Computed values

When MoCl5 adsorbed on amorphous HfO$_2$ slab terminated by 6.7 F per nm² (supercell area of 1.19 nm²) is calculated with transition-state theory on r2SCAN+rVV10 (remark: not checked against measurements; one patch of a glass that a learned potential made; the slab has a lower form), the k$_B$ T² d ln k$_{des}$/dT for molecular desorption at 250 °C is 1.66 eV, the log10(ν$_{des}$ / s⁻¹) for desorption of the intact molecule at 250 °C is 17.9, the log10 of the molecular desorption rate constant in s⁻¹ at 150 °C is -1.9, the log10 of the molecular desorption rate constant in s⁻¹ at 250 °C is 1.9, the log10 of the molecular desorption rate constant in s⁻¹ at 350 °C is 4.4 and the log10 of the molecular desorption rate constant in s⁻¹ at 450 °C is 6.3. When the reaction [CH3O3S]* + Ru(tmm)(CO)3 → [CH3O3S]Ru(tmm)(CO)2* + CO (Ru(tmm)(CO)3 = tricarbonyl(trimethylenemethane)ruthenium) at a full inhibitor layer of methanesulfonic acid (bound by MeSO3H → CH3SO3* + ½ H2; 5.6 per nm²), less one molecule per cell, on TiN(100) (clean surface) (supercell area of 1.78 nm²) is calculated with rev-vdW-DF2//r2SCAN+rVV10 (remark: not checked against measurements; from a constrained structure, not a true saddle; its electronic state is in doubt), the saddle-point energy relative to the isolated reactants is 1.39 eV and the E$_{TS}$ − E$_{IS}$, with the adsorbed state as initial state (IS) is 2.06 eV. We ran optB88-vdW//r2SCAN+rVV10 on the reaction C8H11O2Si* + H2O → C8H12O3Si + H* at a full inhibitor layer of trimethoxy(phenyl)silane (bound by SiPh(OMe)3 + H* → SiC8H11O2* + CH4O; 2.1 per nm²) on amorphous SiO$_2$ with 4.1 OH/nm² (supercell area of 1.45 nm²) (remark: r2SCAN+rVV10 missed its lab check on layers' densities and losses; one patch of a glass that a learned potential made; the slab has a lower form) and found that its reaction energy from the separated reactants to the adsorbed products is -0.12 eV, its reaction energy between isolated reactants and isolated products is 1.12 eV and its E$_{des}$ of the gaseous product is 1.24 eV. When MoF6 adsorbed on a full inhibitor layer of ethanol (bound by EtOH → C2H5O* + ½ H2; 6.7 per nm²), less one molecule per cell, on bare W(110) surface (supercell area of 1.48 nm²) is calculated with transition-state theory on r2SCAN+rVV10 (remark: not checked against measurements; each molecule is taken to wait as the bound ion; the adsorbed precursor is ionized, so this holds only at about one per cell; the reference layer relaxed to a lower form; with estimated vibrations), the k$_B$ T² d ln k$_{des}$/dT for molecular desorption at 400 °C is 1.94 eV, the log10(ν$_{des}$ / s⁻¹) for desorption of the intact molecule at 400 °C is 15.3, the log10 of the molecular desorption rate constant in s⁻¹ at 250 °C is -3.4, the log10 of the molecular desorption rate constant in s⁻¹ at 400 °C is 0.8 and the log10 of the molecular desorption rate constant in s⁻¹ at 550 °C is 3.4.